Sn₂AuNi₂Sb₂ [R3̄m] / r2SCAN meta-GGA / V/N 20.2 Å³ per atom
AlFe₂Hf [Immm] / HSEsol (remark: doubtful: the run may have ended in a false, metastable or unconverged electronic or spin state) / density of electronic states g(E) within roughly 0.4 eV on either side of the Fermi level 0.168 states/eV per atom / spin polarization P close to the Fermi level -80.00 % / maximum local spin moment 0.751 μ_B
WSSe [Pmma], neutral selenium self-interstitial, 24-atom cell, from the pure elements / r2SCAN+D3(BJ) (remark: doubtful: the cells may differ in a second way, such as a distortion that only some of them made, so their differences needn't come from the stated change) / ΔEf 3.00 eV
AgAuZr₂ [P4/mmm] / EAM (force field) (remark: without LO-TO splitting) / highest optical phonon frequency at Γ 173 cm⁻¹
AlCr₂C(112̄0) surface [R3m], 4.2 Å film / PET-OMat-S (machine-learned potential) / surface energy σ 2.70 J/m^2
PdTa₃(010) surface [Cmmm], 11.0 Å film / r2SCAN meta-GGA / surface energy σ 2.46 J/m^2
AlNiHf₄(101) surface [P4/mcc], 4.1 Å film / HSE06 hybrid DFT (remark: doubtful: it includes the strain energy of another functional's geometry) / surface energy σ 1.88 J/m^2
Ni₄Pt₄Co₅(101) surface [I4/m], 10.2 Å film / r2SCAN meta-GGA / net spin moment 1.14 μ_B/atom
NbMoHf [P4/nmm] / DFT (PBEsol) / theoretical VBM–CBM gap 0.00 eV
ordered Ga₀.₈₇₅Al₀.₁₂₅As [R3], gallium-site silicon (site 3 of 3), 1 in 14 / r2SCAN meta-GGA / net spin magnetic moment per cell 0.926 μ_B / maximum local spin moment 0.097 μ_B
NiCo₅Ru(112̄0) surface [R3m], 6.3 Å film / r2SCAN meta-GGA / surface energy σ 2.48 J/m^2
RhNaF₆ [Fm3̄m], fluorine-site oxygen, 16.7% O / HSE06 hybrid DFT / net spin magnetic moment per cell 3 μ_B / maximum local spin moment 1.145 μ_B
Zn₄CdMgO₆ [Cmmm] / MACE-MPA-0 (machine-learned potential) / V/N 10.8 Å³ per atom
MnAl [Pm-3m], Bi substituting for Mn, 1 in 16 / r2SCAN+rVV10 / substitutional energy 3.85 eV
In₃Pt₂Ca₃ [P31m], platinum-site iridium, 1 in 6 / r2SCAN+rVV10+SOC / substitutional energy 1.32 eV
Zr₃Y₄O₁₂ [P1̄], oxygen-site phosphorus (site 1 of 6), 1 in 24 / HSE06 hybrid DFT / substitutional energy 7.02 eV
AuLaGe [P6̄m2] / PBEsol+D3(BJ) (remark: doubtful: it includes the strain energy of another functional's geometry) / E_f -0.85 eV per atom
MgHg2Te3 [P3m1] / B3LYP / theoretical maximum gap around the Fermi energy 0.744 eV / theoretical energy separation between the highest filled and lowest empty states 0.744 eV
ZrNb2MoS8 [Pmm2] / HSE06+D3(BJ) / density of electronic states g(E) within roughly 0.4 eV on either side of the Fermi level 0.218 states/eV per atom / spin polarization P close to the Fermi level 32.53 % / maximum local spin moment 0.443 μ_B
NbV2W9 [Immm] / r2SCAN meta-GGA / bulk modulus K 287 GPa
α-VLi₇N₄, neutral lithium vacancy (next to 5 Li, 4 N and 1 V), 48-atom cell / DFT (PBEsol) (remark: doubtful) / net spin magnetic moment per cell 0.337 μ_B / maximum local spin moment 0.064 μ_B
ordered NiGe₀.₅Si₀.₅(001) surface [P2₁/m], 17.0 Å film / DFT-LDA / density of electronic states g(E) within roughly 0.2 eV on either side of the Fermi level 0.353 states/eV per atom
Zn₆S₃Se₂Te [Cm], sulfur-site antimony (site 2 of 3), 1 in 9 / DFT (PBEsol) (remark: doubtful) / substitutional energy 2.64 eV
cubic In₂Ge₂O₇ / OFR2 / theoretical maximum gap around the Fermi energy 1.472 eV / theoretical energy separation between the highest filled and lowest empty states 1.472 eV [measured: In2Ge2O7 (C2/m): band gap = 4.43 eV]
CuC₃NH₄I [P1̄], isolated sheet, 2 layers / DFT-LDA / conduction band minimum below the vacuum level 3.70 eV
SnGa₄Zn₃La₂ [C222], lanthanum-site lutetium, 1 in 6 / HSE06 hybrid DFT / density of electronic states g(E) within roughly 0.4 eV on either side of the Fermi level 0.240 states/eV per atom
La3Co [Pnma] / HSE06 hybrid DFT (remark: doubtful: it includes the strain energy of another functional's geometry) / E_f 0.07 eV per atom
Al₃IrTi [Pm3̄m], neutral hydrogen interstitial, 30-atom cell, from the pure elements / PET-OMat-S (machine-learned potential) / ΔEf 0.81 eV
Pt11In5 [P2/m], neutral Pt vacancy (site 1 of 7), 32-atom cell / HSE12s / density of electronic states g(E) within roughly 0.4 eV on either side of the Fermi level 0.316 states/eV per atom
Rh₃W [P6₃/mmc], tungsten-site sodium, 1 in 6 / r2SCAN meta-GGA / a 5.457 Å / unit-cell parameter c 4.371 Å / average nearest-neighbor distance at the 12-coordinate dopant site 2.755 Å / volume change per atom 0.358 %
wadsleyite-type Zn₂SiO₄, zinc-site copper (site 2 of 3), 1 in 8 / r2SCAN+rVV10 / substitutional energy 2.12 eV
PdRh₅ [P4/mmm] / vdW-DF / density of electronic states g(E) within roughly 0.2 eV on either side of the Fermi level 1.531 states/eV per atom